α-cristobalite SiO2(101) surface with 4.9 single silanol groups per nm², Cl atom (in Cl3HMo; bonded to Mo; accepting 2 H bonds from O; one of 3 alike) of the adsorbed product of the step O-MoCl4* + AlHMe2 → O-MoHCl3* + AlMe2Cl (earlier: MoCl5 binds at O-H and loses Cl as HCl), at a coverage of 0.61/nm² by PBEsol ΔSCF on r²SCAN+rVV10 geometries (remark: not checked against measurements; the product may have lower forms) → core-level Cl 2p3/2 binding-energy shift (relative to Cl bonded to H in gaseous HCl) -2.19 eV
pristine Ru(0001), Cl atom (bonded to Ta, and to 2 Ru of the surface; one of 2 alike) of intact adsorbed TaCl5, at a coverage of 0.99/nm² by RPBE ΔSCF on r²SCAN+rVV10 geometries (remark: not checked against measurements) → core-level Cl 2p3/2 binding-energy shift (relative to Cl bonded to Ta in gaseous TaCl5, 2.32 Å from its heavy neighbour, after adding the adsorbate-free surface's work function) -1.59 eV